Cs2CoS2F (space group P-3m1), Co(i)× defect, calculated in a cell of 24 atoms by vdW-DF2 (remark: doubtful: the moment doesn't fit the electron count, so bands are partly filled on this k-mesh) => net spin magnetic moment per cell 1.25 Bohr magnetons, highest spin magnetic moment among all atomic sites 0.969 Bohr magnetons
Ca2Ga2O5 (space group Ima2), Cd(Ga) defect (4-fold site), dopant: Cd, 25% by WC (remark: doubtful: the moment doesn't fit the electron count, so bands are partly filled on this k-mesh) => net spin magnetic moment per cell 0.625 Bohr magnetons, highest spin magnetic moment among all atomic sites 0.097 Bohr magnetons
LiH2SeI (space group Pmma), As substituting for Se, 1 in 8 by r2SCAN => net spin magnetic moment per cell 1 Bohr magnetons, highest spin magnetic moment among all atomic sites 0.413 Bohr magnetons
Mg12CSe11 (space group R3), dopants far apart by LDA => net spin magnetic moment per cell 4.001 Bohr magnetons, highest spin magnetic moment among all atomic sites 0.688 Bohr magnetons
orthorhombic barium orthosilicate, Bi(Si) defect, 1 out of 4 by PBEsol => net spin magnetic moment per cell 1 Bohr magnetons, highest spin magnetic moment among all atomic sites 0.295 Bohr magnetons
Ba2Pd4SbS7 (space group P1), dopants far apart by r2SCAN (remark: doubtful) => net spin magnetic moment per cell 0.333 Bohr magnetons, highest spin magnetic moment among all atomic sites 0.088 Bohr magnetons
delafossite CuAlO2 (space group R-3m), P substituting for Cu, 1 in 13 by r2SCAN => net spin magnetic moment per cell 2 Bohr magnetons, highest spin magnetic moment among all atomic sites 0.330 Bohr magnetons
orthorhombic lead(II) oxide, Na(Pb) defect, 1 out of 16 by rVV10 (remark: doubtful: the moment doesn't fit the electron count, so bands are partly filled on this k-mesh) => net spin magnetic moment per cell 0.690 Bohr magnetons, highest spin magnetic moment among all atomic sites 0.085 Bohr magnetons
SrTa4O11 (space group P6_322), Mn(Ta) defect (site 2 of 2), 1 out of 8 by TPSS => net spin magnetic moment per cell 2 Bohr magnetons, highest spin magnetic moment among all atomic sites 1.854 Bohr magnetons
AgNiSO4F (space group P-1), V(F)× defect, calculated in a cell of 32 atoms by AM05 (remark: doubtful) => net spin magnetic moment per cell 0.403 Bohr magnetons, highest spin magnetic moment among all atomic sites 1.583 Bohr magnetons
tetragonal barium tungstate, Hf(W) defect, 1 out of 4 by r2SCAN => net spin magnetic moment per cell 2 Bohr magnetons, highest spin magnetic moment among all atomic sites 0.685 Bohr magnetons
CaIrO3-type magnesium metasilicate, Sc(Mg) defect, 1 out of 6 by TASK => net spin magnetic moment per cell 0.999 Bohr magnetons, highest spin magnetic moment among all atomic sites 0.815 Bohr magnetons